DFT results

Fe(NH3)2C2O4 (C2/c) | hybrid DFT (HSE06) | optical permittivity ε_opt 2.38 | refractive index (RI) 1.54 | optical anisotropy Δn 0.106 | sub-bandgap reflectance 0.046 | electronic dipole polarizability 11.6 Å³ per formula unit
CaSb2Te4 (R-3m, rhombohedral) | r2SCAN+rVV10 and r2SCAN | electron Fröhlich coupling constant 0.454 | polaronic binding energy of a conduction electron 7.8 meV | polaron-renormalized electron effective mass 0.18 m₀ | hole polaron coupling constant (Froehlich alpha) 0.585 | polaronic binding energy of a hole 10 meV | polaronic hole mass 0.32 m₀
Ca3(BO3)As (P63/mmc, hexagonal) | DFT (r2SCAN) | ΔH_f -2.63 eV per atom
In3GaO6 (R-3, rhombohedral) | DFT (r2SCAN) | wavenumber ν̃ of the most intense IR line 349 1/cm | intensity of the strongest IR band 2202 km/mol | total IR intensity 6663 km/mol | maximum polar-mode LO frequency ω_LO 645 1/cm
Sr(H2PO2)2 (C2/c) | r2SCAN+rVV10 | F_vib including zero-point energy at 50 K 145 meV atom⁻¹ | F_vib including zero-point energy at 100 K 144 meV atom⁻¹ | F_vib including zero-point energy at 200 K 136 meV atom⁻¹ | F_vib including zero-point energy at 298 K 122 meV atom⁻¹ | F_vib including zero-point energy at 600 K 56 meV atom⁻¹ | F_vib including zero-point energy at 1000 K -76 meV atom⁻¹
SrAu2SnSe4 (I222, orthorhombic) | r2SCAN with spin–orbit coupling (remark: The undoped crystal's own electrons and holes change the coefficient by 10 μV/K or more up to 10¹⁸ per cm³ at 900 K, and the second set's often at heavier doping and lower temperature too. Those values hang on the gap, and on giving electrons and holes the same relaxation time. r2SCAN usually makes a gap too narrow. HSE06 gives these bands a gap of 1.28 eV) | intrinsic Seebeck coefficient at 600 K with DOS scattering -65 μV K⁻¹ | intrinsic Seebeck coefficient at 900 K with DOS scattering 185 μV K⁻¹
NdNiSi2 (Cmcm) | DFT (r2SCAN) | a-axis resistivity at 300 K 18 uOhm cm | 300 K resistivity in the b direction 34 uOhm cm | c-axis resistivity at 300 K 16 uOhm cm
yttrium pentaphosphide (P21/m, monoclinic), for T = 600 K | DFT (r2SCAN) | phonon frequency below which 50% of the heat is carried 70 1/cm | phonon frequency below which 90% of the heat is carried 153 1/cm